HSE06 predicts that a (010) slab of CsHClF (Ima2) (10.3 Å film) has an electron affinity (EA) of 1.3 eV.
LDA predicts that a nanosheet of MoSSe (Cm) (1 layer) (remark: doubtful) has an electron affinity (EA) of 4.0 eV.
HSEsol predicts that a (10-11) slab of corundum-type indium oxide (9.2 Å film) has an electron affinity (EA) of 5.7 eV. In experiments on In2O3 (Ia-3), the electron affinity is 4.5 eV.
revTPSS predicts that a (110) slab of rock-salt lithium chloride (Fm-3m) (14.3 Å film) has an electron affinity (EA) of 1.3 eV.
PBE gives the (11-20) surface of Mg5S3Se2 (R3m) (6.2 Å film) an electron affinity (EA) of 3.2 eV.
LDA gives a (10-10) slab of ordered Mg0.5Zn0.5O (R-3m) (3.5 Å film) an electron affinity (EA) of 4.6 eV.
r2SCAN predicts that a (100) slab of ordered In0.8Ga0.2Sb (Imm2) (9.1 Å film) has an electron affinity (EA) of 3.8 eV.
PBEsol gives a (010) slab of brannerite cadmium metavanadate (5.3 Å film) an electron affinity (EA) of 4.9 eV.